First-principles data

Calculations on Bi diffusing by the vacancy mechanism in titanium disilicide (TiSi₂) (space group Fddd, no. 70) (substitutional on the Si site, paired with V_Si, lattice parameters a < b < c) with optB86b-vdW on r2SCAN geometries (remark: not checked against measurements) yield an impurity–vacancy binding energy (positive if attractive) of 0.75 eV.
Calculations on an O atom (neighbours Ga at 1.89 Å (which has 6 O), Ga at 1.89 Å (4 O), Ga at 1.94 Å (4 O)) in amorphous Ga-Zn oxide (Ga:Zn = 5:1) (defect-free, quenched sample 6, 1 eV broadening, energy scale calibrated to ZnO's measured peak) with LAK with a full core hole on r2SCAN geometries (remark: such values missed their lab check; a learned potential made the glass) yield a photon energy at which the O K-edge absorption cross section first reaches 0.25 Mb of 532.34 eV, an O K-edge XAS intensity-weighted average energy (IWAE, 528–548 eV) of 538.97 eV, an E_peak (O K-edge XAS, peak 1 of 3) of 535.4 eV, an energy position of oxygen K-edge XANES peak 2 of 3 of 542.7 eV and an energy position of peak 3 of 3 in the O K-edge absorption spectrum of 546.9 eV.
With DD-PBE0 on HSE06 geometries, we obtain for Hf-site Ca in m-hafnium oxide (q = -1, S = 1/2, approximately C1 symmetry) (remark: this charge is never the stable one) a total calcium spin population of 0.00 electrons, a total hafnium spin population of -0.03 electrons and a total oxygen spin population of 1.03 electrons.
Calculations on the ligand-exchange reaction CpNi(allyl) + GeH₄ → CpNiH + GeH₃CH₂CHCH₂ in the gas phase with PW6B95-D3(BJ)//ωB97X-D3(BJ) (remark: not checked against measurements) yield a ΔH‡(298 K) relative to separated reactants on the triplet surface of 119.2 kJ mol⁻¹.
With r2SCAN+rVV10, we obtain for the etch step F(g) → F (on its neighbour Ge), with the surface's Ge-Ge parted (the first reaction of F• near the Ge-Ge chain bond of (*Ge)(*GeF)2GeF) on Ge(110) covered by 1 ML F (one per top Ge atom) (cell area 1.36 nm²) (remark: not checked against measurements) a reaction energy relative to the separated reactants of -3.03 eV.
With DFT-r2SCAN, we obtain for Y/H co-substituted polar orthorhombic HfO₂, Y at 3.12% of the cation sublattice and H at 1.56% of the anion sublattice (σ = 0, Hf₃₁YO₆₃H SQS (one configuration), monodomain, direction 1 = longest axis, direction 3 = +P defined from the fluorite structure) (remark: not checked against measurements) a piezoelectric stress constant e33 of -1.24 C m⁻², a piezoelectric stress constant e31 of -1.75 C m⁻², a piezoelectric stress constant e32 of -1.43 C m⁻², a piezoelectric stress constant e15 of -0.27 C m⁻² and a piezoelectric stress constant e24 of 0.60 C m⁻².
With RPBE on r2SCAN geometries, we obtain for Ti-site Cr in titanium diboride (TiB₂) (space group P6/mmm, no. 191) a magnetic moment on the Cr atom of 0.95 μ_B.
With harmonic transition-state theory on r2SCAN+rVV10//rev-vdW-DF2, we obtain for the reaction Ir(MeCp)(cod)* → Ir(cod)* + (MeCp)* on Ir(211) precovered with 7.7 NH per nm² (1.82 nm² cell, cod: 1,5-cyclooctadiene) (remark: the same calculation in rev-vdW-DF2 missed its lab check on clean surfaces' barriers; any barrier to entering the layer is left out; may be too fast, as any rise to the separated fragments isn't counted) a log10 of the probability of reaction per impinging gas molecule at 300 °C, provided the layer does not block it of -0.1.